Calculated properties

SrHg(100) [Pm-3m] deposited on HfO2(111) [P21/c] was studied in r²SCAN+rVV10 (remark: this method failed a lab check: work of separation), where its work of separation equals 0.90 J/m².
Within r²SCAN with HSE06 band edges, ZrRu on F-terminated diamond(111) (remark: this method failed its lab check) is found to have an electron barrier of 0.92 eV and a hole barrier of 4.37 eV.
Within r²SCAN+rVV10 with dielectric-dependent hybrid r²SCAN band edges, the ZnSnP2(100) [I-42d]/ZnS(100) [F-43m] heterojunction, fit 2 (remark: not checked against measurements) is found to have a valence offset (film less substrate) of 1.86 eV and a conduction offset (film less substrate) of -0.32 eV.
NbO on Si(111) was studied in DFT-r2SCAN, where its interface energy equals -0.74 J/m².
Within r²SCAN+rVV10 with HSE06 band edges, the monolayer WSi2N4/Sc(0001) interface (remark: this method failed a lab check: a barrier's change between two contacts, against spectra) is found to have an electron barrier of 0.008 eV and a hole barrier of 2.686 eV.
Within r²SCAN+rVV10, the Sb(0001)–diamond-type C(111) interface (remark: this method failed its lab check) is found to have a work of separation of 0.30 J/m², a work of adhesion (at most twice the metal's surface energy) of 0.30 J/m² and a contact angle of 90 degrees. Measurements on Sb on C (diamond) find a work of adhesion of 0.18 J/m² (liquid metal, contact angle).
the Al4C3(0001) [R-3m]/ZnO(0001)A [P63mc] heterojunction was studied in r²SCAN+rVV10 with HSE06 band edges, where its valence offset (film less substrate) equals 1.96 eV and its conduction offset (film less substrate) equals 1.58 eV.
TmMg(110) [Pm-3m] deposited on BaNb2O6(010) [C2221] was studied in r²SCAN+rVV10, where its shortest distance across equals 2.12 Å and its interface dipole equals 0.03 eV.